RPA@PBEsol run on Ru2VZr (P4/mmm) (remark: doubtful: it includes the strain energy of another functional's geometry) finished: energy of mixing from VRu and ZrRu in the Pm-3m structure = 70.44 meV/atom